First-principles data

Si(CH$_{2}$)(CH$_{3}$)$_{3}$ + OH abstraction channel of the gas-phase O + Si(CH$_{3}$)$_{4}$ reaction / CCSD(T)//ωB97X-D3(BJ) (remark: the same calculation in ωB97M-V missed its lab check on activation energies) / ΔH‡(298 K) relative to separated reactants on the triplet surface: 28.7 kJ mol⁻¹
gas-phase abstraction Pt(CH3COCHCOCH3)2 + NH$_{2}$ → Pt(CH$_{3}$C(O)CHC(CH$_{2}$)O)(CH3COCHCOCH3) + NH$_{3}$, acac: acetylacetonate / PW6B95-D3(BJ)//ωB97X-D3(BJ) (remark: the same calculation in ωB97M-V missed its lab check on activation energies) / activation enthalpy at 298 K relative to the separated reactants on the doublet surface: 17.5 kJ mol⁻¹
Pt(CH$_{3}$O)(CH$_{3}$)(CO)$_{2}$ + CH$_{3}$OH → Pt(CH$_{3}$O)$_{2}$(CO)$_{2}$ + CH$_{4}$ (gas-phase protonolysis) / ωB97M-V//ωB97X-D3(BJ) (remark: this method missed its lab check on activation energies) / ΔH‡ (298 K, singlet path, vs. separated reactants): 194.6 kJ mol⁻¹
silyl-transfer reaction SiH$_{2}$I$_{2}$ + Si$_{2}$Cl$_{6}$ → SiHI$_{2}$SiCl$_{3}$ + SiHCl$_{3}$ in the gas phase / PBE0-D3(BJ)//ωB97X-D3(BJ) (remark: not checked against measurements) / ΔH‡ (298 K, singlet path, vs. separated reactants): 243.7 kJ mol⁻¹
gas-phase silylation reaction RuF₅ + SiHCl₃ → Ru(SiCl₃)F₄ + HF / PW6B95-D3(BJ)//ωB97X-D3(BJ) (remark: not checked against measurements; a far lower saddle may exist) / ΔH‡ for the quartet channel at T = 298 K referenced to the isolated reactants: 66.1 kJ mol⁻¹
insertion reaction Pt(CH$_{3}$)$_{2}$(CO)$_{2}$ + SiF$_{2}$ → Pt(SiF$_{2}$CH$_{3}$)(CH$_{3}$)(CO)$_{2}$ in the gas phase / ωB97M-V//ωB97X-D3(BJ) (remark: this method missed its lab check on activation energies) / ΔH‡ (298 K, singlet path, vs. separated reactants): 12.4 kJ mol⁻¹
gas-phase ligand exchange Sb(N(CH3)2)3 + Zn(C2H5)2 → Sb(N(CH3)2)2(C2H5) + Zn(N(CH3)2)(C2H5) / PW6B95-D3(BJ)//ωB97X-D3(BJ) (remark: not checked against measurements) / ΔH‡ (298 K, singlet path, vs. separated reactants): 35.6 kJ mol⁻¹
the gas-phase protolysis HfI4 + (CH3)3CNH2 → Hf((CH3)3CNH)I3 + HI / r²SCAN-D4//ωB97X-D3(BJ) (remark: the same calculation in ωB97M-V missed its lab check on activation energies) / ΔH‡ (298 K, singlet path, vs. separated reactants): 48.4 kJ mol⁻¹
GeH(OH)$_{3}$ + H$_{2}$O → Ge(OH)$_{4}$ + H$_{2}$ (gas-phase protonolysis) / ωB97M-V//ωB97X-D3(BJ) (remark: this method missed its lab check on activation energies) / ΔH‡ (298 K, singlet path, vs. separated reactants): 147.6 kJ mol⁻¹
the gas-phase abstraction Sc(Me-amd)3 + CH3 → Sc(CH3NC(CH3)NCH2)(Me-amd)2 + CH4, Me-amd: N,N'-dimethylacetamidinate / PW6B95-D3(BJ)//ωB97X-D3(BJ) (remark: the same calculation in ωB97M-V missed its lab check on activation energies) / activation enthalpy at 298 K relative to the separated reactants on the doublet surface: 11.0 kJ mol⁻¹
formation of B(CH$_{2}$)(CH$_{3}$)$_{2}$ and H$_{2}$O from B(CH$_{3}$)$_{3}$ and OH via gas-phase abstraction / PBE0-D3(BJ)//ωB97X-D3(BJ) (remark: the same calculation in ωB97M-V missed its lab check on activation energies) / activation enthalpy at 298 K relative to the separated reactants on the doublet surface: -13.4 kJ mol⁻¹
SiBr$_{4}$ + (CH$_{3}$)$_{3}$CNH$_{2}$ → SiBr$_{3}$NHC(CH$_{3}$)$_{3}$ + HBr (gas-phase protonolysis) / ωB97M-V//ωB97X-D3(BJ) (remark: this method missed its lab check on activation energies) / ΔH‡ (298 K, singlet path, vs. separated reactants): 33.4 kJ mol⁻¹
gas-phase oxygen transfer Ir(hfac)(CO) + N2O → IrO(hfac)(CO) + N2, hfac: hexafluoroacetylacetonate / PBE0-D3(BJ)//ωB97X-D3(BJ) (remark: the same calculation in ωB97M-V missed its lab check on activation energies; strong spin-orbit coupling is left out; a far lower saddle may exist) / ΔH‡(298 K) relative to separated reactants on the triplet surface: 82.7 kJ mol⁻¹
silyl-transfer reaction NiCl$_{2}$ + SiH$_{2}$Cl$_{2}$ → Ni(SiHCl$_{2}$)Cl + HCl in the gas phase / ωB97M-V//ωB97X-D3(BJ) (ωB97X-V for some structures) (remark: not checked against measurements; the saddle lies below the separated products) / ΔH‡ (298 K, singlet path, vs. separated reactants): 76.5 kJ mol⁻¹
SiHCl$_{3}$ + CH$_{3}$SH → SiCl$_{3}$SCH$_{3}$ + H$_{2}$ (gas-phase protonolysis) / r²SCAN-D4//ωB97X-D3(BJ) (remark: the same calculation in ωB97M-V missed its lab check on activation energies) / ΔH‡ (298 K, singlet path, vs. separated reactants): 156.1 kJ mol⁻¹
the gas-phase abstraction Sc(Me-amd)3 + H → Sc(CH3NC(CH3)NCH2)(Me-amd)2 + H2, Me-amd: N,N'-dimethylacetamidinate / r²SCAN-D4//ωB97X-D3(BJ) (remark: the same calculation in ωB97M-V missed its lab check on activation energies) / activation enthalpy at 298 K relative to the separated reactants on the doublet surface: -25.4 kJ mol⁻¹
gas-phase reaction Sn(N(CH$_{3}$)$_{2}$)4 + Si$_{2}$H$_{6}$ → SnH(N(CH$_{3}$)$_{2}$)3 + CH$_{3}$N(CH$_{3}$)SiH$_{2}$SiH$_{3}$ / PBE0-D3(BJ)//ωB97X-D3(BJ) (remark: not checked against measurements) / ΔH‡ (298 K, singlet path, vs. separated reactants): 19.2 kJ mol⁻¹
the gas-phase protolysis RuH2(PF3)4 + HCl → RuHCl(PF3)4 + H2 / PW6B95-D3(BJ)//ωB97X-D3(BJ) (ωB97X-V for some structures) (remark: the same calculation in ωB97M-V missed its lab check on activation energies) / ΔH‡ (298 K, singlet path, vs. separated reactants): 149.2 kJ mol⁻¹
gas-phase abstraction Co(acac)2 + O → Co(CH₃C(O)CHC(CH₂)O)(acac) + OH, acac: acetylacetonate / PBE0-D3(BJ)//ωB97X-D3(BJ) (remark: the same calculation in ωB97M-V missed its lab check on activation energies) / activation enthalpy at 298 K (from separated reactants, sextet path): -4.2 kJ/mol
the gas-phase protolysis Ru(C2H5)Cp(CO)2 + CH3SH → Ru(CH3S)Cp(CO)2 + C2H6 / PW6B95-D3(BJ)//ωB97X-D3(BJ) (remark: the same calculation in ωB97M-V missed its lab check on activation energies) / ΔH‡ (298 K, singlet path, vs. separated reactants): 180.4 kJ mol⁻¹
gas-phase reaction RuCl₄ + N₂H₄ → Ru(NH₂NH)Cl₃ + HCl / PW6B95-D3(BJ)//ωB97X-D3(BJ) (remark: the same calculation in ωB97M-V missed its lab check on activation energies; a ground state's spin is unsure; spin-contaminated) / ΔH‡ (298 K, singlet path, vs. separated reactants): -57.7 kJ mol⁻¹
silyl-transfer reaction InCl$_{3}$ + Si$_{2}$Cl$_{6}$ → In(SiCl$_{3}$)Cl$_{2}$ + SiCl$_{4}$ in the gas phase / PW6B95-D3(BJ)//ωB97X-D3(BJ) (remark: not checked against measurements) / ΔH‡ (298 K, singlet path, vs. separated reactants): 122.7 kJ mol⁻¹
insertion reaction Ti(CH$_{3}$)Cl$_{3}$ + SiCl$_{2}$ → Ti(SiCl$_{2}$CH$_{3}$)Cl$_{3}$ in the gas phase / CCSD(T)//ωB97X-D3(BJ) (remark: the same calculation in ωB97M-V missed its lab check on activation energies; its basis overbinds saddles with such heavy atoms, so the barrier is probably too low) / ΔH‡ (298 K, singlet path, vs. separated reactants): 5.5 kJ mol⁻¹
the gas-phase reaction CoCp(CO) + Si(OOH)(OSiH3)3 → CoH(OOSi(OSiH3)3)Cp(CO), second reactant: a molecular model of a hydroperoxide; surface modeled: silica / PW6B95-D3(BJ)//ωB97X-D3(BJ) (remark: not checked against measurements) / ΔH‡(298 K) relative to separated reactants on the triplet surface: 80.2 kJ mol⁻¹